(001) Ga₃Fe surface [P4₂/mnm, no. 136], 13.2 Å film; PET-OMat-S (machine-learned potential); surface energy 1.51 J/m2
Zn₃HgMgS₅ [Cm, no. 8], neutral antisite Hg on the Zn sublattice (Hg_Zn) (site 1 of 3), 30-atom cell, from the pure elements; DFT (PBEsol); formation energy 1.26 eV
NbSiC₂ [P3m1, no. 156], In at the Nb position (In_Nb), 1 in 9; DFT (PBEsol); substitution energy 1.38 eV
HgTe [F-43m], (110) surface, 6.9 Å film; DFT (PBEsol); calculated smallest direct gap 0.781 eV [lab value: bulk HgTe (zincblende, F-43m): band gap = 0.0 eV (298 K, zero-gap, direct)]